{"formula": "hydroxylated α-cristobalite SiO2(101) (single silanols, 4.9 OH/nm²)", "case": "O atom (in C4H10AlO4; bonded to O and Al) of the adsorbed product of the step O-AlMe(OiPr)* + O3 → O-Al(OiPr)(OOOMe)* (earlier: AlMe2(OiPr) monomer binds at O-H and loses Me as CH4), adsorbate coverage of 0.61 per nm²", "xc": "PBEsol ΔSCF on r²SCAN+rVV10 geometries", "remark": "not checked against measurements; the product may have lower forms; less sure, as electrons probably drifted into a level that the hole pulls down", "ΔEB(O 1s) relative to O-bound O in O3 gas [eV]": -3.25}
{"formula": "InGaZnO4 in the amorphous phase", "case": "O atom (bonded to 2 Ga and 1 Zn; 3.85 Å from the defect) at an O vacancy holding one H (charge -1; as H on metal; the missing O was bonded to 1 In, 1 Ga and 1 Zn; nearest metals Zn at 2.0 Å, In at 2.1 Å, Ga at 2.2 Å, Ga at 2.6 Å and Ga at 2.9 Å)", "xc": "LAK on r²SCAN geometries", "remark": "such values missed their lab check; a learned potential made the glass; it may ionize in a larger cell; metals trap two of the electrons, and in HSE06 such forms are almost never as stable as charge +1", "¹⁷O NMR quadrupolar coupling parameter C_Q [MHz]": 4.90}
{"formula": "Si(110), with one H on each top Si atom, after adsorbing 3.2 H per nm²", "case": "reaction H(g) → H(surface), 1.25 nm² cell", "xc": "rev-vdW-DF2//r²SCAN+rVV10", "remark": "r2SCAN+rVV10 missed its lab check on metals; a rebuilt layer, which a real surface needn't reach", "average reaction energy from zero to this coverage [eV]": -2.33}
{"formula": "the gas-phase protolysis WOCl4 + HCOOH → WO(HCOO)Cl3 + HCl", "xc": "ωB97X-D3(BJ)", "reacting W-Cl bond length in reactant 1 [Å]": 2.28, "W-Cl Mayer BO (reacting bond, reactant 1)": 1.10, "first reactant's Hirshfeld charge on tungsten [e]": 0.69, "d(H–O) of the reacting bond in the second reactant [Å]": 0.97, "H–O Mayer bond order in the second reactant (reacting bond)": 0.95}
{"formula": "adsorbate-free Rh(111)", "case": "N atom (bonded to 2 C and Si) of intact adsorbed SiH(NMe2)3, adsorbate coverage of 1.01 per nm²", "xc": "r²SCAN ΔSCF on r²SCAN+rVV10 geometries", "remark": "its lab check passed, but had no case like this; partly dissociated, with a bond stretched by over 18%; at best metastable, as a reacted form is lower", "N 1s core-level binding energy relative to EF (calibrated against one experimental peak) [eV]": 397.86}
{"formula": "β-trisilicon tetranitride", "case": "Ag interstitial, spin state with total moment 0 μB for defect charge -1 and 1 μB for defect charge -2", "xc": "DD-r²SCAN + one-dimensional multiphonon theory with HSE06 coupling", "remark": "one charge is never the lowest (negative U); from an extrapolated curve; such values missed their lab check badly, and real capture can be far faster", "direct nonradiative multiphonon electron capture cross section at T = 300 K, initial charge state -1 [cm²]": 1e-23}
{"formula": "the reaction Ru(acac)3(g) + 3/2 SiH4(g) → Ru(s) + 3/2 SiH3OC(CH3)(CHC(CH3)(O))(g) + 3 C2H4(g) + 3/2 CO2(g)", "case": "acac: acetylacetonate", "xc": "RPBE//rev-vdW-DF2", "remark": "this method missed its lab check, putting depositions too far uphill", "E_elec(products) − E_elec(reactants) [eV]": -0.35, "reaction Gibbs energy at 200 °C with all gaseous species at partial pressures of 1 bar [eV]": -3.25, "reaction Gibbs energy at 300 °C with all gaseous species at partial pressures of 1 bar [eV]": -3.82, "reaction Gibbs energy at 400 °C with all gaseous species at partial pressures of 1 bar [eV]": -4.39}
{"formula": "a free-standing (-101) film of 3 cation layers cut from monoclinic (P21/c) HfO2", "case": "bare", "xc": "r²SCAN+rVV10", "remark": "this method missed its lab check; the film left that phase as it relaxed, and what it became depends on the search", "bulk-referenced out-of-plane strain between cation planes 1 and 2 (labeled from the surface, two-face average) [%]": -15.4}
{"formula": "a-HfO2-coated a-Al2O3", "case": "O atom (bonded to 2 Al at 1.73 to 2.11 Å and 1 Hf at 2.00 Å; 3.4 Å from the defect's centre; 0.5 Å into the amorphous Al2O3 from the interface) at interstitial H (charge +1; 1.9 Å into the amorphous Al2O3 from the interface) in a stack", "xc": "HSE06 ΔSCF", "remark": "atoms' shifts narrowly missed their lab check; one small model of the interface; the band offset between the layers probably has the wrong sign", "EB − ⟨EB⟩ for O 1s (average taken inside the amorphous HfO2 without the defect) [eV]": 1.09}
{"formula": "Cu2O(100) with 5.6 bridging OH/nm² (model of native copper oxide)", "case": "tricarbonyl(trimethylenemethane)ruthenium adsorbed on a full inhibitor layer of 3-hexyne (bound by hexyne + H* → C6H11*; 2.8 per nm²), less one molecule per cell,, slab cell with a surface area of 1.43 nm²", "xc": "transition-state theory on optB88-vdW//r²SCAN+rVV10", "remark": "not checked against measurements; with estimated vibrations", "Arrhenius activation energy for molecular desorption (250 °C) [eV]": 0.90, "log10(k_des/s⁻¹) for molecular desorption at 150 °C": 6.8, "log10(k_des/s⁻¹) for molecular desorption at 250 °C": 8.9, "log10(k_des/s⁻¹) for molecular desorption at 350 °C": 10.3}
{"formula": "bare TiN(100)", "case": "Cl atom (in Cl2HSi; bonded to Si, and to Ti of the surface; one of 2 alike) of reacted SiHCl3 (split into Cl2HSi (on Ti) and Cl (on Ti)), coverage 0.86 per nm²", "xc": "RPBE ΔSCF on r²SCAN+rVV10 geometries", "remark": "its lab check passed, but had no case like this; other products may be lower", "Cl 2p3/2 core-level binding energy relative to EF (calibrated against one experimental peak) [eV]": 199.75}
{"formula": "free-standing wurtzite (P6_3mc) GaN(11-20) slab with 16 cation layers", "case": "pristine surface", "xc": "r²SCAN+rVV10", "remark": "not checked against measurements; the k-mesh can miss a band edge", "average ionization potential of the two surfaces [eV]": 6.10, "E_vac − E_CBM averaged over both faces [eV]": 3.89, "calculated band gap Eg (counting any surface states) [eV]": 2.21}
{"formula": "slab model of the monoclinic ZrO2 (010) surface (P21/c, free-standing, 6 cation layers)", "case": "1x2 slab supercell without adsorbates", "xc": "one-shot HSE06 on r²SCAN+rVV10 orbitals and geometries", "remark": "not checked against measurements; the k-mesh can miss a band edge", "average ionization potential of the two surfaces [eV]": 8.91, "E_vac − E_CBM averaged over both faces [eV]": 3.69, "calculated band gap Eg (counting any surface states) [eV]": 5.22}